Simulation summary

[DFT (r2SCAN)] non-crystalline InGaZnO4 with OH, rearranged, then with 5.2 chlorine per nm² replacing OH, recoil ejection of GaCl from the surface, kick along the outward normal to the group GaCl as a whole with ligands that it shared with its neighbours, which has 3 Ga-O and 1 Cl-In bonds to the surface and whose Ga lies 3.27 Å below the highest atom, 1.16 nm² cell at 0 K (remark: a learned potential made the glass): mean Bader charge ⟨q_O⟩ of its bonding partners before the recoil = -1.27 e